DFT results

## clean (0001) face of Al₂O₃ in the alpha phase, N atom (bonded to 2 C and Zr) of intact adsorbed Zr(NMe2)4, adsorption density 0.73 nm⁻²
r²SCAN+rVV10 results
N–C bond length: 1.45 Å
N–Zr bond length: 2.11 Å
Δz above the uppermost heavy atom of the adsorbate-free surface: 3.9 Å